Calculated properties

Within r2SCAN+rVV10, a single Co adatom on Ru(0001) with Zr in a quarter of its top layer (remark: not checked against measurements; the added element's arrangement is assumed) is found to have a hopping diffusion barrier in the easiest direction of 0.968 eV. Within DFT-PBEsol, a single Mo adatom on two layers of pseudomorphic Ru on Pt(111) (remark: not checked against measurements; the added element's arrangement is assumed) is found to have a hopping diffusion barrier in the easiest direction of 0.639 eV. Within r2SCAN+rVV10, a single W adatom on Mo(110) with Cu in a quarter of its top layer (remark: not checked against measurements; the added element's arrangement is assumed) is found to have a hopping diffusion barrier in the easiest direction of 1.077 eV and a barrier for exchange with a surface atom of 1.130 eV. Within RPBE, one W adatom on the Cu(110) surface biaxially compressed by 1.5% (remark: not checked against measurements; the adatom is metastable, as it's lower once it enters or rearranges the surface; the adatom is partly embedded, or the surface buckles under it) is found to have a hopping diffusion barrier in the easiest direction of 0.270 eV, a hopping diffusion barrier in the second easiest direction of 1.864 eV and a barrier for exchange with a surface atom of 0.020 eV. Within rev-vdW-DF2, a single Re adatom on monolayer MoS2 (remark: the same calculation in r2SCAN+rVV10 missed its lab check on barriers; the adatom is metastable, as it's lower once it enters or rearranges the surface; it may sink or react before it hops; assumes that the spin changes freely along the path) is found to have a hopping diffusion barrier in the easiest direction of 1.619 eV and a hopping diffusion barrier in the second easiest direction of 1.619 eV. Within r2SCAN+rVV10, an isolated W adatom on Al(111) with 0.25 ML of W substituted into the surface layer (remark: not checked against measurements; the adatom is partly embedded, or the surface buckles under it; the added element's arrangement is assumed) is found to have a hopping diffusion barrier in the easiest direction of 2.115 eV and a barrier for exchange with a surface atom of 0.454 eV. an individual Co atom on the (100) surface of Au was studied in RPBE (remark: the same calculation in r2SCAN+rVV10 missed its lab check on barriers), where its hopping diffusion barrier in the easiest direction equals 0.899 eV and its barrier for exchange with a surface atom equals 0.130 eV. a single Cu adatom on Ta(110) with Bi in a quarter of its top layer was studied in r2SCAN+rVV10 (remark: not checked against measurements; the search for paths was incomplete; a lower route may have been missed; the adatom is metastable, as it's lower once it enters or rearranges the surface; a saddle lies slightly off the traced path; probably depends on the cell's size; the added element's arrangement is assumed), where its hopping diffusion barrier in the easiest direction equals 0.792 eV. Within r2SCAN+rVV10, an individual P atom on the (0001) surface of Zr (remark: this method missed its lab check on barriers; the slab's magnetism may be an artefact) is found to have a hopping diffusion barrier in the easiest direction of 0.175 eV. Within r2SCAN+rVV10, an isolated Ta adatom on monolayer-H-covered diamond(111), one H bonded to each top C atom (remark: this method missed its lab check on barriers) is found to have a hopping diffusion barrier in the easiest direction of 0.037 eV. an individual F atom on the (110) surface of Rh was studied in r2SCAN+rVV10 (remark: this method missed its lab check on barriers; the slab's magnetism may be an artefact), where its hopping diffusion barrier in the easiest direction equals 0.156 eV and its hopping diffusion barrier in the second easiest direction equals 0.188 eV. a single W adatom on monolayer WS2 under 1.5% of biaxial tension was studied in HSE06//r2SCAN+rVV10 (remark: the same calculation in r2SCAN+rVV10 missed its lab check on barriers; the adatom is metastable, as it's lower once it enters or rearranges the surface), where its hopping diffusion barrier in the easiest direction equals 0.291 eV.